Calculated properties

Compound & Case & Method & Remark & Result \\
\hline
anatase TiO2 with 1 Y for Ti and 1 Ta for Ti in 8 formula units & lowest arrangement found, stress-free, space group P1, the ideal anatase cell's axes a ≤ b, single domain at 0 K and fixed strain & LDA & the same calculation in r2SCAN+rVV10 missed its lab check; the cell is polar, so this may be a frozen ferroelectric's response & differential permittivity along a averaged over fields from −1 to +1 MV/cm 48.9; electric-field-induced polarisation at 1 MV/cm along the stiffer of the ±a directions 4.13 μC/cm²; dielectric energy density under 1 MV/cm applied in the less polarizable sense along a 2.04 J/cm³; ΔP_a at E = 1 MV/cm (softer polarity) 4.36 μC/cm²; stored energy density ∫E dP from 0 to 1 MV/cm along a, in the softer sense 2.19 J/cm³ \\
perovskite SrTiO3 & (001) film at -2% biaxial strain, space group I4cm, pseudocubic axes a ≤ b, single domain at 0 K and fixed strain & PBEsol & the same calculation in r2SCAN+rVV10 missed its lab check; the cell is polar, so this may be a frozen ferroelectric's response; omits the quantum motion that keeps real SrTiO3 non-polar & effective out-of-plane k value over ±1 MV/cm 58.7; through-thickness polarization induced by a 1 MV/cm field (polarity with the weaker response) 4.19 μC/cm²; energy stored per unit volume at a through-thickness field of 1 MV/cm of the stiffer polarity 2.01 J/cm³ \\
rutile TiO₂ supercell (8 formula units) containing 1 oxygen vacancy and 2 Sc substituting for Ti & lowest-energy configuration found, (101) film epitaxially strained to SnO₂, space group P1, ideal rutile axes, single domain at 0 K and constant strain & PBEsol & the same calculation in r2SCAN+rVV10 missed its lab check; undoped rutile TiO2 comes out much too soft & effective out-of-plane k value over ±1 MV/cm 43.5; through-thickness polarization induced by a 1 MV/cm field (polarity with the weaker response) 3.75 μC/cm²; energy stored per unit volume at a through-thickness field of 1 MV/cm of the stiffer polarity 1.86 J/cm³ \\
rutile TiO₂ & (110) film strained 25% of the way to the lattice of WO2, space group Imma, the ideal rutile cell's axes a ≤ b, single domain at 0 K and fixed strain & LDA & the same calculation in r2SCAN+rVV10 missed its lab check; undoped rutile TiO2 comes out much too soft & effective out-of-plane k value over ±1 MV/cm 109; through-thickness polarization induced by a 1 MV/cm field 9.58 μC/cm²; energy density ∫E dP on charging to 1 MV/cm along the surface normal 4.60 J/cm³ \\
anatase polymorph of TiO₂ doped substitutionally with 1 Al (for Ti) and interstitially with 1 Li per 16 formula units & lowest-energy configuration in the search, zero-stress geometry, symmetry C2, a ≤ b along the parent anatase axes, single-domain crystal at constant strain, 0 K & LDA & the same calculation in r2SCAN+rVV10 missed its lab check & dielectric constant along b between fields of ±1 MV/cm 49.3; induced polarization ΔP_b at 1 MV/cm (E ∥ b, polarity with the weaker response) 4.27 μC/cm²; energy-storage density W at E = 1 MV/cm (E ∥ b, stiffer polarity) 2.12 J/cm³; ΔP_b from 0 to 1 MV/cm (E ∥ b, softer sense) 4.28 μC/cm²; energy storage density at 1 MV/cm along b, in the softer direction 2.13 J/cm³ \\
Y/Sb co-substituted anatase TiO₂ with 1 Y and 1 Sb on the Ti sublattice per 8 f.u. & lowest-energy configuration in the search, zero-stress geometry, symmetry P1, a ≤ b along the parent anatase axes, single-domain crystal at constant strain, 0 K & r2SCAN+rVV10 with PBEsol's Born charges and ε∞ & this method missed its lab check; functionals disagree on whether it's polar; seems to include a switch that may be irreversible; the cell is polar, so this may be a frozen ferroelectric's response & dielectric constant along b between fields of ±1 MV/cm 84.4; induced polarization ΔP_b at 1 MV/cm (E ∥ b, polarity with the weaker response) 4.28 μC/cm²; energy-storage density W at E = 1 MV/cm (E ∥ b, stiffer polarity) 2.00 J/cm³; ΔP_b from 0 to 1 MV/cm (E ∥ b, softer sense) 10.49 μC/cm²; energy storage density at 1 MV/cm along b, in the softer direction 2.27 J/cm³ \\
rutile TiO₂ supercell (8 formula units) containing 2 interstitial H plus 1 Mg substituting for Ti & lowest-energy config. found, zero-stress cell, s.g. Cm, ideal-rutile axes a ≤ b, monodomain, const. strain, 0 K & LDA & the same calculation in r2SCAN+rVV10 missed its lab check; undoped rutile TiO2 comes out much too soft & relative permittivity ε_r in the c direction from the D–E chord between ±1 MV/cm 84.1; induced polarization along c at 1 MV/cm 7.36 μC/cm²; volumetric capacitive energy density at 1 MV cm⁻¹ along c 3.66 J/cm³ \\
rutile TiO2 with 2 Y for Ti and 1 O vacancy in 8 formula units & lowest arrangement found, (110) film clamped to the lattice of SnO2, space group Imm2, the ideal rutile cell's axes a ≤ b, single domain at 0 K and fixed strain & LDA & the same calculation in r2SCAN+rVV10 missed its lab check; for one orientation of the dopants; undoped rutile TiO2 comes out much too soft & effective out-of-plane k value over ±1 MV/cm 14.4; through-thickness polarization induced by a 1 MV/cm field (polarity with the weaker response) 1.18 μC/cm²; energy stored per unit volume at a through-thickness field of 1 MV/cm of the stiffer polarity 0.59 J/cm³ \\